Computed values

| Formula | Symmetry | Functional | net spin moment [Bohr magnetons per atom] |
|---|---|---|---|
| lithium magnesium telluride Li₄MgTe₃ | Ibca | r2SCAN | 0.00 |